formula; system; method; remark; result
Re_6 cluster on α-cristobalite SiO2(101) with 4.9 single silanols per nm²; unreacted on the surface; r2SCAN+rVV10; "this method missed its lab check; may include a change of the surface itself; rests on an intact structure that is metastable against reacting with the surface"; heaped or upright minus flat-lying energy difference -4.41 eV
hydroxylated m-HfO2(-111) with 2.3 terminal OH, 2.3 bridging OH and 2.3 H2O per nm²; N atom (bonded to 2 C and Hf, and to Hf of the surface) of intact adsorbed Hf(NEtMe)4, adsorbed at a surface density of 0.76 × 10¹⁴ per cm²; HSE06 ΔSCF on r2SCAN+rVV10 geometries; "not checked against measurements; at best metastable, as a reacted form is lower; a bond of the surface opens"; N 1s core-level shift relative to N bonded to 2 C and one Hf in gas-phase Hf(NEtMe)4 -0.01 eV
fluorinated (1-102) surface of α-Al2O3, with terminal and bridging F at 8.2 and 8.2 nm⁻² respectively; etch step *AlF + HF(g) → *AlF-F + H (on 1 O), where F is shared with Al and Al (HF splitting its H-F bond), at a site with one Al that starts bonded to O at 1.83, O at 1.85, O at 1.88, O at 1.94, O at 2.00 and F at 1.93 Å, 1.22 nm² cell; RPBE//r2SCAN+rVV10; "not checked against measurements; other bonds change too; the surface is metastable, as it has a lower form"; product energy relative to the separated reactants 0.98 eV